Calculated properties

formula	space group	system	functional	remark	γ$_{surf}$ [J m-2]	measured
low quartz (silicon dioxide)	-	(0001) surface plane, 5.5 Å slab	GGA-PBEsol	-	2.34	SiO2 (quartz, P3121): mean surface energy = 0.78 J/m² (powder)
triiron silicide (Fe$_{3}$Si)	Fm$\bar{3}$m, No. 225	(110) surface plane, 5.9 Å slab	GGA-PBE	-	2.20	-
KAg3Se2	C2/m	(110) surface, 4.2 Å film	SCAN	doubtful: it includes the strain energy of another functional's geometry	0.33	-
CuPt-ordered GaP$_{0.5}$As$_{0.5}$	-	(11$\bar{2}$0) surface plane, 8.0 Å slab	GGA-PBEsol	-	0.78	-